DFT results

We ran r2SCAN on a cobalt substitutional on bismuth (Co_Bi) in Bi2O2Se (space group I4/mmm, #139) (1/10 substitution) and found that its lattice parameter along the a axis is 3.865 Å, its c-axis lattice parameter is 12.40 Å, its mean distance between the dopant and its 4 nearest neighbours is 1.838 Å and its ΔV/V (per-atom volumes) is -0.518 %.
When Mn2Sc2CSi2 (space group I4/mmm, #139) is calculated with r2SCAN, the lattice parameter along the a axis is 3.797 Å and the c-axis lattice parameter is 13.51 Å.
When an antimony substitutional on silicon (Sb_Si) (next to 8 Mo and 2 Si) in T1-Mo5Si3 (1/18 substitution) is calculated with r2SCAN, the lattice parameter along the a axis is 9.684 Å, the c-axis lattice parameter is 4.924 Å, the mean distance between the dopant and its 10 nearest neighbours is 2.671 Å and the ΔV/V (per-atom volumes) is 1.492 %.
When a bismuth substitutional on selenium (Bi_Se) in HgCd3Se2Te2 (space group Cmm2, #35) (1/8 substitution) is calculated with r2SCAN, the lattice parameter along the a axis is 9.079 Å, the cell length b is 9.080 Å, the c-axis lattice parameter is 6.312 Å, the mean distance between the dopant and its 4 nearest neighbours is 2.844 Å and the ΔV/V (per-atom volumes) is 1.454 %.
When Zn2CdSTe2 (space group C222, #21) is calculated with HSE06, the lattice parameter along the a axis is 4.254 Å, the cell length b is 7.224 Å, the c-axis lattice parameter is 9.711 Å, the theoretical density is 5.903 g/cm3, the average nearest-neighbor distance is 2.607 Å and the average nearest-neighbor distance around Te (CN = 4) is 2.748 Å.
We ran r2SCAN on a manganese substitutional on tantalum (Mn_Ta) in D022 Al3Ta (11.1% Mn doping) and found that its lattice parameter along the a axis is 3.835 Å, its c-axis lattice parameter is 8.460 Å, its mean distance between the dopant and its 12 nearest neighbours is 2.779 Å and its ΔV/V (per-atom volumes) is -0.579 %.
We ran r2SCAN on a bismuth substitutional on indium (Bi_In) in rock-salt InN (1/16 substitution) and found that its lattice parameter along the a axis is 4.697 Å, its mean distance between the dopant and its 6 nearest neighbours is 2.444 Å and its ΔV/V (per-atom volumes) is 2.243 %.
We ran r2SCAN on a lanthanum substitutional on strontium (La_Sr) in Zn4AuSr2Ge3 (space group C222, #21) (1/6 substitution) and found that its lattice parameter along the a axis is 6.116 Å, its cell length b is 6.093 Å, its c-axis lattice parameter is 10.79 Å, its mean distance between the dopant and its 16 nearest neighbours is 3.364 Å and its ΔV/V (per-atom volumes) is -0.261 %.
When Pb substituting for In (site 2 of 7) in In7GaSe6S2 (space group P3m1) (1 in 21) is calculated with r2SCAN+D3(BJ), the lattice parameter along the a axis is 3.968 Å, the c-axis lattice parameter is 33.42 Å, the mean distance between the dopant and its 4 nearest neighbours is 2.817 Å and the ΔV/V (per-atom volumes) is 1.021 %.
We ran r2SCAN on Pd substituting for Co (site 1 of 3) in NbWCo4 (space group P-3m1) (1 in 24) and found that its lattice parameter along the a axis is 4.682 Å, its c-axis lattice parameter is 7.723 Å, its mean distance between the dopant and its 6 nearest neighbours is 2.454 Å and its ΔV/V (per-atom volumes) is 1.350 %.
We ran r2SCAN on Cu3Au-type Ir3Ti and found that its lattice parameter along the a axis is 3.857 Å, its theoretical density is 18.07 g/cm3, its average nearest-neighbor distance is 2.728 Å and its average nearest-neighbor distance around Ir (CN = 12) is 2.728 Å. In experiments on Ir3Ti (Pm-3m), a = 3.845 Å (AuCu3 type).
We ran PBEsol on a tin substitutional on arsenic (Sn_As) in ZrSrAs2O8 (space group C2/m, #12) (1/6 substitution) and found that its lattice parameter along the a axis is 8.641 Å, its cell length b is 5.672 Å, its c-axis lattice parameter is 7.441 Å, its mean distance between the dopant and its 4 nearest neighbours is 1.952 Å and its ΔV/V (per-atom volumes) is 1.515 %.
When a nitrogen substitutional on carbon (N_C) in GaTi2C (space group R3m, #160) (1/7 substitution) is calculated with r2SCAN, the lattice parameter along the a axis is 3.052 Å, the c-axis lattice parameter is 20.13 Å, the mean distance between the dopant and its 6 nearest neighbours is 2.087 Å and the ΔV/V (per-atom volumes) is -0.812 %.
When a potassium substitutional on strontium (K_Sr) in TiSr6O8 (space group Fm-3m, #225) (1/12 substitution) is calculated with PBEsol, the lattice parameter along the a axis is 9.983 Å, the mean distance between the dopant and its 6 nearest neighbours is 2.614 Å and the ΔV/V (per-atom volumes) is 0.864 %.
We ran r2SCAN on a hafnium substitutional on barium (Hf_Ba) in tetragonal BaO2 (1/16 substitution) and found that its lattice parameter along the a axis is 3.788 Å, its c-axis lattice parameter is 6.927 Å and its ΔV/V (per-atom volumes) is -0.135 %.
When F substituting for O (3-fold site) in Ni5O8 (space group R-3m) (1 in 16) is calculated with PBEsol (remark: doubtful), the lattice parameter along the a axis is 5.666 Å, the c-axis lattice parameter is 14.00 Å, the mean distance between the dopant and its 3 nearest neighbours is 2.014 Å and the ΔV/V (per-atom volumes) is 0.397 %.